DFT results

formula & space group & method & remark & result & measured \\
\hline
GaNTi2(10-10) & No. 194 & r2SCAN & on (10−10), C nearest to Ga, O to Ga and Ti & r2SCAN dissociative adsorption energy of CO2 (adjacent fragments) -1.47 eV & - \\
spinel sodium molybdate & - & r²SCAN+rVV10 & - & ρ 3.73 g/cm³; decomposition energy ΔE_d (compound minus competing phases) -100 meV/atom; cohesive energy (E_coh) 5.07 eV atom⁻¹ & density = 3.5 g/cm³ \\
cerium disilicide(112) & No. 141 & the study of adsorption in BEEF-vdW (on RPBE's structures) & - & BEEF-vdW ensemble uncertainty in the H adsorption energy 0.06 eV; σ(E_ads) of CO from the BEEF-vdW ensemble 0.15 eV; standard deviation of E_ads(H) − E_ads(CO) over the BEEF-vdW ensemble 0.10 eV & - \\
CdF7HfRb(010) & No. 63 & r2SCAN & - & E_ads of CO (this calculation's functional) -0.297 eV; internal bond length r of CO(ads) 1.124 angstrom & - \\
NaTl-type lithium aluminide & - & r2SCAN & - & B_0 50 GPa & - \\
MgSc4 & No. 139 & r²SCAN+rVV10 & - & atomic volume 24.5 Å3/atom & - \\
Sr4ZnO5 & I4 & r2SCAN & - & atomic volume 15.9 Å3/atom & - \\
CuIn3P2Te2(001) & No. 115 & r2SCAN & on (001), next to Cu and Te & dissociative adsorption barrier of gas-phase H2 (r2SCAN) 1.864 eV; r2SCAN dissociative adsorption energy of H2 (adjacent fragments) 1.83 eV; TS energy for H2 bond scission calculated with the r2SCAN meta-GGA 1.86 eV & - \\